## amorphous InGaZnO4 of low density (5.24 g/cm³), In atom (bonded to 5 O; 3.31 Å from the defect) at an O vacancy holding one H (charge +1; as H on metal; the missing O was bonded to 2 Ga and 1 Zn; nearest metals Ga at 1.9 Å, Zn at 2.7 Å, Ga at 3.1 Å, Zn at 3.2 Å and Ga at 3.3 Å)
HSE06 on r2SCAN geometries results
remark: such values missed their lab check, which had only other elements; a learned potential made the glass
quadrupole coupling C_Q of ¹¹⁵In: 360 MHz